orthorhombic Li6Be3SiGe2 [Imm2] / HSE / energy of mixing ΔE_mix (reference states: Li2BeSi and Li2BeGe, both in space group F-43m): 0.039 meV atom⁻¹